Computed values

crystal & symmetry & method & result & observed \\
\hline
Br2 F2 K1 Sb1 & P2/c & HSE06 & calculated least direct gap 4.26 eV & - \\
ThRhSi3 & I4mm & PBEsol, quasi-harmonic to first order & mean linear thermal expansion at 300 K by PBEsol 8.0 10⁻⁶/K; mean linear thermal expansion from 300 to 1000 K by PBEsol 8.6 10⁻⁶/K; mean Grüneisen parameter at 300 K by PBEsol 1.59; thermal pressure coefficient at 300 K by PBEsol 3.44 MPa/K & - \\
Na3Pb2Cl7 & C2/m & r²SCAN, of the electrons alone, at long wavelengths & birefringence 0.155; refractive index 1.858 & - \\
B4 Mo1 Ti1 & P6/mmm & derived from VASP (r²SCAN) and from harmonic phonons (PBEsol) & harmonic heat capacity per volume at 298 K by PBEsol 3.01 MJ/(m³·K) & - \\
Ir1 Rb1 S2 & R-3m & r²SCAN+rVV10 & net magnetic moment 0.00 μB per atom & - \\
Re1 Tc1 Ti1 & Cmcm & PBEsol & density 12.64 g/cm³; states at Fermi level 0.51 per eV per atom & - \\
Te7 Tl9 & C2/m & r²SCAN+rVV10 & density 8.77 g/cm³; energy above competing phases 25 meV/atom; cohesive energy 2.70 eV/atom; states at Fermi level 0.26 per eV per atom & - \\
YCo2BeSi & P4/mmm & linear response in PBEsol & electron-phonon coupling λ 0.30 & - \\
Cs2Mo3O9(SeO3) & P63 & r2SCAN & largest longitudinal piezoelectric stress coefficient 0.46 C/m²; largest longitudinal piezoelectric strain coefficient 18.5 pC/N; largest longitudinal piezoelectric voltage coefficient 184.9 mV m/N; largest piezoelectric shear coefficient 40.9 pC/N; hydrostatic piezoelectric coefficient 8.4 pC/N; largest coupling of a longitudinal thickness vibration 6.0 % & - \\
Ba1 Cd1 F1 Sb1 & P4/nmm & r²SCAN+rVV10 & density 6.36 g/cm³; energy above competing phases -37 meV/atom; cohesive energy 3.86 eV/atom & - \\
hexagonal gallium(II) telluride & - & r²SCAN+rVV10 & density-of-states mass of the electrons 0.59 mₑ; electron mass in the lightest direction 0.26 mₑ; electron mass in the heaviest direction 0.30 mₑ; electrons' distance to the next band at their edge 0.74 eV; density-of-states mass of the holes 0.47 mₑ; hole mass in the lightest direction 0.12 mₑ & GaTe (monoclinic, C2/m): hole mass = 1.34 m_e \\
Li1 Mo1 O6 P1 & P1 & r2SCAN & formation energy -2.26 eV per atom & - \\
Ge1 H1 K1 Si1 & P-3m1 & r²SCAN with independent particles and r²SCAN's gap, at long wavelengths & long-wave birefringence by independent particles 0.585; long-wave refractive index by independent particles 2.88 & - \\
B1 Mg1 N2 Na1 & I-4m2 & HSE06 & calculated least direct gap 3.83 eV & - \\
Zr2HIBr5 & Cm & optB86b-vdW & net magnetic moment 0.11 μB per atom & - \\
As1 K2 Sb1 Se4 & C2 & r²SCAN+rVV10 & volume 31.6 Å³ per atom & - \\